DFT results

We ran LAK on r2SCAN geometries on a Zn atom (bonded to 5 O at 1.95 to 2.20 Å) in underdense amorphous InGaZnO<sub>4</sub> of density 5.53 g/cm³ (defect-free, quenched sample 5) (remark: such values missed their lab check; a learned potential made the glass) and found that its quadrupole coupling C_Q of ⁶⁷Zn is -23.1 MHz.